First-principles data

Calculations on the calcium platinum germanide CaPtGe in No. 62 with time-dependent r2SCAN yield a main EELS peak energy (TDDFT) of 16.7 eV.

Calculations on the (33-1) surface plane of magnesium cadmium selenide Mg2CdSe3 in No. 9 with DFT-r2SCAN yield a γ_surf of 0.5 J/m².

With r2SCAN+rVV10, we obtain for the (041) surface of TmTe5 in Cmcm a γ_surf of 0.2 J/m².

Calculations on the niobium aluminum carbide Nb6AlC4 in No. 63 with phonons alone in r2SCAN, at 300 K yield an electron λ_mfp (300 K, r2SCAN) of 4.3 nm.

Calculations on hawleyite (cadmium(II) sulfide) with a model fitted to full electron-phonon transport (PBEsol, on bands fitted to HSE06's) yield an optimal orientation-averaged n-type S²σ from a model fitted to full e-ph matrix elements of 4.0 μW/(cm K²).

Calculations on Ba1 Ge1 O6 Te1 in No. 149 with r2SCAN+U with the gap of HSE06, with independent particles yield a film extinction coefficient at 193 nm of 0.42 and a film refractive index at 193 nm of 2.17.

Calculations on Cu2 Ge1 S1 Te2 in No. 9 (temperature: 300, grain: 20) with r2SCAN+rVV10 yield a τ_4ph⁻¹/τ_tot⁻¹ for heat-carrying modes (r2SCAN-BTE, T = 300 K) of 10.9 % and a Λ50 at 300 K (phonon BTE, r2SCAN) of 61.8 nm.

Calculations on ordered Cs2K0.5Li0.5GaF6 in No. 166 with DFT-r2SCAN yield a magnetic moment of 0.0 μ_B/atom.